DFT results

Calculations on an ordered alloy with Si substituting for 1 of 16 Ge atoms in germanium (Fd-3m, no. 227) (cell formula Ge15Si, SG F-43m, charge 0, shear plane (111), shear direction [11-2], other σ_ij = 0) with DFT-r2SCAN yield a normal strain ε_n across the shear plane at γ = 21% of 0.3 %, a normal strain ε_n across the shear plane at γ = 24.5% of 0.3 %, a normal strain ε_n across the shear plane at γ = 28% of 0.2 %, a normal strain ε_n across the shear plane at γ = 31.5% of 0.1 % and a normal strain ε_n across the shear plane at γ = 35% of -0.2 %. With DFT-r2SCAN, we obtain for gallium(III) antimonide (F-43m, no. 216) (pure shear stress on the (110) plane in the [001] direction) a normal strain ε_n across the shear plane at γ = 1.4% of 0.0 %, a normal strain ε_n across the shear plane at γ = 3.5% of 0.0 %, a normal strain ε_n across the shear plane at γ = 7% of 0.1 %, a normal strain ε_n across the shear plane at γ = 10.5% of 0.1 %, a normal strain ε_n across the shear plane at γ = 14% of 0.2 % and a normal strain ε_n across the shear plane at γ = 17.5% of 0.3 %.